DFT results

compound	space group	case	method	WF [eV]
MgLa₂N₂(101) slab	I4/mmm	10.8 Å thick	HISS+SOC	2.50